Simulation summary

Formula  Space group  Case  Functional  Result
Fe₂Ru₃CoAl₆  Amm2  -  DFT (r2SCAN)  mean density of states in a window of roughly ±0.4 eV centred on E_F 0.406 states/eV per atom; degree of spin polarisation around E_F -44.87 %; largest local magnetic moment (spin contribution) 2.343 Bohr magnetons; formation energy referenced to the Cmmm phases of Fe₅CoAl₆ and Ru₅CoAl₆ -27.27 meV per atom
PtPd₃  P6̄m2  platinum-site copper (CuPt), 1 of 9 replaced  DFT (PBEsol)  mean density of states in a window of roughly ±0.4 eV centred on E_F 1.655 states/eV per atom
Mn₃Ge  Pm3̄n  -  DFT (PBEsol)  mean density of states in a window of roughly ±0.4 eV centred on E_F 1.446 states/eV per atom; degree of spin polarisation around E_F 33.26 %; isotropic shear modulus μ (Hill approximation) 84.31 GPa; VRH Young's modulus 226.7 GPa; single-crystal elastic constant C11 376.1 GPa; single-crystal elastic constant C12 175.5 GPa
La₂Cu₃AuAs₄  P4̄m2  neutral lanthanum monovacancy (VLa), 40-atom supercell  HISS  mean density of states in a window of roughly ±0.4 eV centred on E_F 0.175 states/eV per atom
Ti3Ru2Cu  P4/mmm  -  DFT (PBEsol)  mean density of states in a window of roughly ±0.4 eV centred on E_F 0.674 states/eV per atom
Ba2ZrFeO6  I4/mmm  -  hybrid DFT (HSE06)  mean density of states in a window of roughly ±0.4 eV centred on E_F 0.134 states/eV per atom; degree of spin polarisation around E_F 99.75 %; largest local magnetic moment (spin contribution) 3.759 Bohr magnetons
MoRh2Al  P4/mmm  neutral O interstitial, 32-atom cell  HISS  mean density of states in a window of roughly ±0.4 eV centred on E_F 0.221 states/eV per atom
Ti4GaC3  P63/mmc  Nb substituting for Ti (3-fold site), 3.12% Nb  hybrid DFT (HSE06)  mean density of states in a window of roughly ±0.4 eV centred on E_F 0.193 states/eV per atom